Formula	Case	Method	Remark	Mean bond length of O bound to 2 cations (at the polarization's negative face) [Å]	Mean Bader charge of O bound to 2 cations (at the polarization's negative face) [e]	Mean bond length of O bound to 3 cations (at the polarization's negative face) [Å]	Mean Bader charge of O bound to 3 cations (at the polarization's negative face) [e]	Mean bond length of O bound to 4 cations (at the polarization's negative face) [Å]	Mean Bader charge of O bound to 4 cations (at the polarization's negative face) [e]
free-standing Hf0.5Zr0.5O2 slab (parent phase: polar orthorhombic Pca21, orientation: (001), cation layers: 6)	polar axis: c, cation order: alternating Hf/Zr planes, H2O uptake per face: 1 per 26 Å² cell, face labels: by as-cut polarization	r2SCAN+rVV10	not checked against measurements; the film left that phase as it relaxed, and what it became depends on the search	1.96	-1.25	2.11	-1.33	2.19	-1.34